Simulation summary

Q: What does MACE-MPA-0 (machine-learned potential) give for BaPt3Ag2 (P6/mmm)?
A: The lowest q = 0 optical phonon frequency ν_opt (minus sign if imaginary) is 55.50 1/cm.

Q: What does DFT-r2SCAN give for TiCs2Se3 (Cmcm) (+2% biaxial strain in the (010) plane)?
A: The lowest q = 0 optical phonon frequency ν_opt (minus sign if imaginary) is 31.92 1/cm.